DFT-r2SCAN gives Al$_2$NP in Pmn2$_1$, no. 31 (under 6 GPa pressure) (remark: without LO-TO splitting) an ω$_{max}$(Γ) of 670 1/cm.
RPA@r²SCAN predicts that CuAgB$_2$O$_4$ in C2, no. 5 has a mixing energy relative to AgBO$_2$ and CuBO$_2$ in the C2/c structure of 24.88 meV atom⁻¹.
DFT-r2SCAN gives La$_5$NaS$_8$ (lanthanum sodium sulfide) in I$\bar{4}$, no. 82 (remark: doubtful) an orientationally averaged effective hole mass (harmonic average) of 0.696 m_0.
GFN1-xTB (tight binding) gives In$_6$PAs$_5$ in C222, no. 21 an elastic Debye temperature θ$_D$ of 185.2 K.
DFT-PBEsol gives GeSi$_7$ in Pmm2, no. 25 (under uniaxial strain of +1% in the [001] direction) a ΔE vs. the undeformed cell of 0.746 meV atom⁻¹ and a σ$_{uniaxial}$ (tensile > 0) of 1.188 GPa.
DFT-r2SCAN gives Rh$_2$Cu$_3$ intermetallic in R$\bar{3}$m, no. 166 a total magnetic moment per atom of 0.40 μB per atom.
DFT-r2SCAN gives CsVCl6 in F-43m an E$_{form}$ of -1.49 eV per atom.
SCAN gives Hf$_2$Ru intermetallic in I4/mmm, no. 139 an E$_{form}$ of -0.55 eV per atom.
DFT-PBEsol predicts that LaMoN2 in P4/mmm has an E$_{form}$ of -1.14 eV per atom.
DFT (LDA) gives Zr2SiGeO8 in I-4m2 (+2% biaxial strain in the (110) plane) a volume of 11.2 A^3/atom.
DFT-r2SCAN gives YCd$_2$AsO$_6$ in R3, no. 146 (lattice fixed to that of YCd$_2$SbO$_6$) a frequency of the lowest Γ-point optical mode (negative values denote imaginary frequencies) of 77.00 1/cm, a mean electronic dielectric constant ε$_∞$ of 4.450 and a directionally averaged long-wavelength refractive index of 2.109.
DFT-r2SCAN gives In2Ga2AlN5 in R3m an E$_{form}$ of -0.52 eV per atom.
DFT-PBEsol predicts that Fe$_3$Al$_2$Sn intermetallic in P$\bar{3}$m1, no. 164 has a frequency of the lowest Γ-point optical mode (negative values denote imaginary frequencies) of 158.5 1/cm.
DFT (LDA) predicts that ScTlGeF$_6$ in P312, no. 149 (remark: doubtful) has a conduction-band effective mass of 1.90 m_0.
DFT-HSE06 gives OsInO$_4$ (osmium indium oxide) in P2$_1$/c, no. 14 (remark: doubtful) a calculated E$_g$ of 0.74 eV.
DFT-r2SCAN predicts that KZrPO$_5$ in C2/c, no. 15 has a conduction-band effective mass of 1.46 m_0.
DFT-r2SCAN predicts that CsRb$_3$S$_2$ (cesium rubidium sulfide) in P$\bar{4}$m2, no. 115 has an E$_{form}$ of -1.21 eV per atom.
vdW-DF3-opt2 predicts that CdZn$_4$S$_4$Se in R3m, no. 160 has a calculated E$_g$ of 0.61 eV.
MS-PBEl predicts that SrSiN$_2$ in Cmce, no. 64 has an E$_{form}$ of -1.13 eV per atom.
DFT-r2SCAN gives LaSnSbO6 in P312, No. 149 a volume of 14.3 A^3/atom.
r²SCAN+SOC gives Ti$_2$HfNbC$_4$ (titanium hafnium niobium carbide) in P4mm, no. 99 a density of states within about 0.2 eV of the Fermi energy of 0.225 states/eV per atom.
Hartree-Fock+SOC gives Rb$_2$CuAuC$_4$ (rubidium copper gold carbide) in Pmmm, no. 47 (under 1.5 GPa pressure) a volume of 27.4 A^3/atom.
DFT-HSE06 gives Ga3AlSb2PN in Pm an isotropic aggregate V$_P$ of 5.119 km s⁻¹, a shear sound speed (polycrystalline) of 2.958 km s⁻¹ and an elastic Debye temperature θ$_D$ of 355.2 K.
r²SCAN+rVV10 predicts that LaYCo intermetallic in Immm, no. 71 (under uniaxial strain of +0.8% in the [100] direction) has a volume of 25.6 A^3/atom.